First-principles data

YSc3In2N6 (P3m1, no. 156), +3% biaxial strain in the (10-10) plane by PET-OMat-S (machine-learned potential) (remark: without LO-TO splitting) => top zone-centre optical mode 577 cm^-1
SrCaNCl (P-6m2) by DFT (r2SCAN) (remark: without LO-TO splitting) => top zone-centre optical mode 489 cm^-1
Bi2GeS (I-42d, no. 122), on the lattice of Tl2GeS by DFT (PBEsol) (remark: without LO-TO splitting) => top zone-centre optical mode 203 cm^-1
CsRbLi2Zn2O4 (C222, no. 21), +1% uniaxial strain along [001] by r2SCAN+D3(BJ)-ATM (remark: without LO-TO splitting) => top zone-centre optical mode 565 cm^-1